Q: What does PBE0-D3(BJ)//ωB97X-D3(BJ) give for the product complex of the gas-phase protolysis Rh(CH2CHCHCH2)Cp + CH3OH → Rh(CH2CHCHCH2)(CH3O) + CpH (spin multiplicity 1) (remark: not checked against measurements)?
A: The enthalpy at 298 K relative to the separated reactants is 93.5 kJ/mol.

Q: What does r2SCAN with semicore states give for an O atom (bonded to 2 In and 2 Zn at 2.01 to 2.20 Å) in amorphous In-Zn oxide (In:Zn = 2:1) (defect-free, quenched sample 5) (remark: such values missed their lab check; a learned potential made the glass)?
A: The quadrupole coupling C_Q of ¹⁷O is 1.09 MHz.

Q: What does ωB97X-D3(BJ) give for gaseous CoCp(CO)(OH2) (name: aqua(carbonyl)(cyclopentadienyl)cobalt) (remark: a ground state's spin is unsure)?
A: The shortest Co-C distance (center to ligand) is 1.813 Å, the longest Co-C distance (center to ligand) is 2.265 Å, the Co-O distance (center to ligand) is 2.251 Å, the C-Co-Cp angle is 131 degrees, the C-Co-O angle is 102 degrees and the Cp-Co-O angle is 125 degrees.

Task: estimate the PBEsol on HSE06 geometries result for P on Si's site next to Ti on Hf's site in HfSiO4 in I41/amd (charge -2, spin 1/2, about C1 symmetry, nucleus: Hf with 8 O at 2.10 to 2.30 Å, 3.65 Å from the atom with the most spin).
Answer: net spin on the atom (in its Voronoi cell) 0.006 electrons

Task: estimate the PBEsol on r2SCAN geometries result for the recoil ejection of SiO from the surface of Si₀.₅Ge₀.₅(100)-(2×1):H, one H per dimer atom, with an added O areal density of 13.1 nm⁻² (SiO kicked as a unit along the outward surface normal, shared ligands included, bound by 3 Si-O and 1 O-Si bonds, Si 4.83 Å below the topmost atom, 1.22 nm² supercell, T = 0 K) (remark: not checked against measurements).
Answer: frozen-atom removal energy (to take neutral SiO far away with every atom frozen) 15.08 eV

Q: What does r2SCAN ΔSCF give for an O atom (neighbours Ga at 1.80 Å (which has 4 O), Ga at 1.86 Å (4 O), Ga at 2.27 Å (4 O); 2.59 Å from the defect) at an O vacancy (charge 0; the missing O was bonded to 2 In and 1 Ga; nearest metals Ga at 1.4 Å, In at 2.0 Å, In at 2.0 Å, Ga at 3.1 Å and Zn at 3.1 Å) in amorphous InGaZnO4 of low density (4.75 g/cm³) (remark: not checked against measurements; a learned potential made the glass)?
A: The core-level O 1s binding-energy shift (relative to its element's mean in the defect-free film) is -0.14 eV.

Task: estimate the rev-vdW-DF2//r2SCAN+rVV10 result for the reaction AlCH3(g) + H* → AlH(CH3)* (insertion in a surface bond) at a surface Si atom on H-covered 3C-SiC(001) 2×1 surface (cell cross-section 1.52 nm² parallel to the surface) (remark: not checked against measurements).
Answer: activation barrier (from the adsorbed state) 0.71 eV, transition-state energy (relative to the separated reactants) 0.26 eV and reverse barrier 1.83 eV

Task: estimate the r2SCAN+rVV10 result for rock salt ZnO with Ge on 2.08% of the cation sites and compensating vacancies on 2.08% of the cation sites (stress-free, one quasi-random Zn46GeO48 cell) (remark: not checked against measurements).
Answer: lattice constant a 4.251 Å